Computed values

According to r2SCAN+SOC, Si substituting for Al (next to 5 Al) in BaRhAl6 [P4/mmm] (1 in 24) has a substitutional energy of -0.57 eV.
At the r2SCAN+SOC level, a neutral platinum-on-rhodium antisite in Rh2Pt [I4/mmm] (27-atom supercell, Pt-rich conditions) shows a formation enthalpy of -0.02 eV.
At the rMS-RPBEl level, a neutral Au interstitial in BaCaAu10 [Pmmm] (24-atom cell) shows a DOS within ~0.4 eV of EF of 0.336 states/eV per atom.
According to MACE-MPA-0 (machine-learned potential), the (11-20) surface of CrTiHfN3 [P3m1] (4.6 Å film) (remark: not the ground state) has a γ_surf of 2.39 J m-2.
According to LDA, the (11-20) face of Zr2C (dizirconium carbide) [R-3m] (5.0 Å thin film) has a work function Φ of 3.43 eV.
At the LDA level, the (1 0 0) face of CaPtH4 [Immm] (11.6 Å thin film) shows a valence band maximum below the vacuum level of 5.41 eV.
According to HSE06, a neutral H interstitial in GaAl5P3As3 [Pm] (24-atom cell, from the pure elements) (remark: doubtful: it includes the strain energy of another functional's geometry) has a formation enthalpy of 2.02 eV.
At the PBEsol level, VFe4AlSi2 [R-3m] shows a ΔEf of -0.64 eV atom⁻¹.
According to r²SCAN, a neutral rhodium-on-copper antisite in CuRhF6 [R-3] (32-atom supercell) has a mean radial displacement of the defect's first coordination shell (positive outward) of 0.029 Å and a maximum atomic displacement in the host lattice of 0.076 Å.
According to HISS, the (100) surface of YInV2O8 [I-4m2] (7.0 Å film) has a calculated band gap of 5.03 eV.
According to HSE06, the (1 1 0) face of BaGeP2 [I-42d] (15.2 Å thin film) has a calculated band gap of 1.52 eV.
At the PBEsol level, the (0 0 1) face of CsLiI2 [Immm] (8.6 Å thin film) shows a γ_surf of 0.16 J m-2.